DFT results

| formula | symmetry | case | method | remark | result |
|---|---|---|---|---|---|
| hcp ruthenium | - | vanadium at a substitutional site, 1-in-36 replacement | DFT (r2SCAN) | - | unit-cell edge length a 2.702 Å; lattice constant c 4.264 Å; mean dopant-site bond length (CN = 12) 2.667 Å; relative variation of the volume per atom -0.070 % |
| La5CuBi3 | P63/mcm | Hf incorporated on the La sublattice (8-fold site), 1-in-20 replacement | DFT (PBEsol) | - | average DOS within approximately ±0.4 eV of the Fermi level 1.036 states/eV per atom |
| Nb3AsSe3 | P63/m | Sn incorporated on the As sublattice, 1-in-4 replacement | DFT (r2SCAN) | - | ΔE_sub 2.24 eV |
| Ge4C | C2/m | - | AM05 | doubtful: it includes the strain energy of another functional's geometry | ΔEf 0.40 eV per atom |